Simulation summary

Crystal, System, Method, Remark, Si vacancy migration energy along [1-10] [eV], Si vacancy migration energy along [33-2] [eV]
Si self-diffusion along the Σ11 (113)[1-10] symmetric tilt grain boundary in diamond-cubic Si, charge state 0, r2SCAN meta-GGA, not checked against measurements; not relaxed in its magnetic state, 1.51, 1.51